Calculated properties

PBE+D3(BJ) predicts that Al4Se3S [P3m1, trigonal] has an electron effective mass of 0.48 electron masses.
DFT (PBEsol) predicts that HfZr2O6 [Immm] has an electron effective mass of 0.80 electron masses.
rev-vdW-DF2 gives LiInHf2O6 [Pmm2, orthorhombic] (at 12 GPa) an electron effective mass of 0.51 electron masses.
LAK gives ScGa2AlO6 [Cm, monoclinic] (-1.5% biaxial strain in the (100) plane) an electron effective mass of 0.37 electron masses.
DFT (PBEsol) predicts that NaLiNb2O6 [R3] (+1.5% biaxial strain in the (11-20) plane) has an electron effective mass of 1.08 electron masses.
DFT (PBE) gives GeSi3 [Pmm2, orthorhombic] (at 2 GPa) (remark: doubtful) an electron effective mass of 0.33 electron masses.
revPBE+D3(BJ) predicts that In3GaS4 [P3m1, trigonal] has an electron effective mass of 0.17 electron masses.
DFT-LDA gives Al7Ga2P3As6 [Cm] (remark: doubtful) an electron effective mass of 0.33 electron masses.
DFT (PBE) gives NaAgGeO3 [Pmm2, orthorhombic] an electron effective mass of 0.32 electron masses.
DFT (PBE) gives lanthanum aluminum oxide [Imma, orthorhombic] (at 1.5 GPa) an electron effective mass of 0.64 electron masses.
DFT (PBEsol) predicts that scandium orthotantalate [P-4m2, tetragonal] (on the lattice of AlTaO4) (remark: doubtful) has an electron effective mass of 0.66 electron masses.
GFN1-xTB (tight binding) gives cubic boron monoarsenide (+3.38% shear strain between [110] and [001]) (remark: doubtful) an electron effective mass of 0.35 electron masses.